DFT results

We ran PBEsol on HSE06 geometries on the complex formed by the Ga self-interstitial and a Cd dopant on a Ga site (Ga<sub>i</sub>–Cd<sub>Ga</sub>) in GaN (charge +1, spin 1/2, about Cs symmetry, nucleus: Ga with 3 N at 1.93 to 2.02 Å, 1 Cd at 2.43 Å and 5 Ga at 2.46 to 2.60 Å, part of the defect and with the most spin) (remark: this charge is never the stable one; the isotropic part lacks core polarization) and found that its isotropic ⁶⁹Ga hyperfine coupling a is 3610 MHz and its axial ⁶⁹Ga hyperfine coupling b (A∥ = a + 2b) is 46.5 MHz.